First-principles data

Crystal  System  Theory  CN_eff(Zn)  Mean bond length of zinc atoms [angstrom]  CN_eff(Al)  Mean bond length of aluminum atoms [angstrom]  CN_eff(Na)  Mean bond length of sodium atoms [angstrom]
rock salt-type ZnO:Na,Al (4.17% Na, 4.17% Al, relative to all cations)  cell and ions relaxed to zero stress, single Zn44Na2Al2O48 SQS cell  r2SCAN+rVV10  5.9  2.123  6.0  1.950  6.0  2.250